DFT results

Q: What does LAK on r²SCAN geometries give for an O atom (bonded to 2 In and 1 Ga; 3.03 Å from the defect) at interstitial H (charge +1; as a hydroxyl; nearest metals Ga at 2.3 Å, In at 2.6 Å, Ga at 2.6 Å, Zn at 2.7 Å and Ga at 2.9 Å) in InGaZnO₄ with an amorphous structure (remark: such values missed their lab check; a learned potential made the glass)?
A: The ¹⁷O quadrupolar coupling constant C_Q is 4.02 MHz.